Simulation summary

Rh(C2H4)2Cp adsorbed on Rh(111) precovered with 5.1 H per nm², surface cell area 1.57 nm² by optB88-vdW//rev-vdW-DF2 (remark: the same calculation in rev-vdW-DF2 missed its lab check on clean surfaces) -> formation energy (against Rh(C2H4)2Cp(g)) -1.32 eV, change in adsorption energy from the clean surface (positive if weaker) 0.06 eV
HCOO adsorbate on molybdenum (110) with ethylbenzene preadsorbed at an areal density of 1.7 nm⁻², 1.75 nm² cell, PhEt: ethylbenzene by RPBE//rev-vdW-DF2 (remark: the same calculation in rev-vdW-DF2 missed its lab check on clean surfaces; the search may have missed a lower arrangement of the layer) -> formation energy (against H2O(g), CH4(g) and H2(g)) 1.09 eV
N2 interstitial in amorphous InGaZnO4 with a low mass density of 5.24 g cm⁻³, void-adjacent site where it sits as molecular N2 in charge state 0, neither N bonded to a metal, EF at the CBM, relative to N2 gas by DFT (r2SCAN) (remark: a learned potential made the glass; not checked against measurements; without dispersion; one site in one model) -> formation energy (charge 0) -0.14 eV
CCHC(C)CHC adsorbed on Ru(10-11) by RPBE//rev-vdW-DF2 (remark: the same calculation in rev-vdW-DF2 missed its lab check) -> formation energy (against CH4(g) and H2(g)) 7.33 eV